Compound; Symmetry; Method; Result
MnNa2Br2Cl2; Pmm2, No. 25; DFT-PBEsol; volume 26.2 Å³/atom
Ni8PtPd2CoB4; Cm, No. 8; DFT (r2SCAN); calculated band gap Eg 0.00 eV